At the r²SCAN+D3(BJ) level, CBrN (Imm2) shows an electron effective mass of 0.76 m_e. According to PBEsol, cesium fluoride (Fm3̄m) (on the lattice of TlF) has an electron effective mass of 0.50 m_e. At the LDA level, TeCl (P1̄) shows an electron effective mass of 0.29 m_e. According to r²SCAN+D3(BJ)-ATM, C6H5I2N (P212121) (+1% biaxial strain in the (010) plane) has an electron effective mass of 1.84 m_e. At the PBEsol level, BaAsBS4 (C2/m) shows an electron effective mass of 0.80 m_e. At the r²SCAN level, CsIBr₆ (C2/m) (remark: doubtful) shows an electron effective mass of 0.37 m_e. At the HSE06 level, Cd₃GeS₃Te (Amm2) (-4.5% biaxial strain in the (001) plane, other dimensions held) shows an electron effective mass of 0.33 m_e. According to TASK, silver dicyanamide (Cmcm) has an electron effective mass of 0.48 m_e.